Calculated properties

- O vacancy occupied by a single H atom in amorphous In-Al-Zn-O (In:Al:Zn = 3:1:2), EF = EC, with ½O2 and ½H2 as reference states: HSE06 (remark: a learned potential made the glass; not checked against measurements) site-to-site variation (standard deviation) of ΔHf for the defect with charge +1 0.59 eV
- nitrided SiO2 on 4H-SiC(11-20), O atom (bonded to 2 Si at 1.64 Å with an angle of 123°; 5.3 Å from the defect's centre; 3.8 Å into the amorphous SiO2 from the interface) at interstitial H (charge +1; at the interface) in a stack: HSE06 (remark: one small model of the interface) ground-state intrinsic atomic orbital charge q_IAO of O -0.91 e